Computed values

At the GLLB-SC level, CaSnO3 (R-3) shows an electron effective mass m* of 0.45 m₀.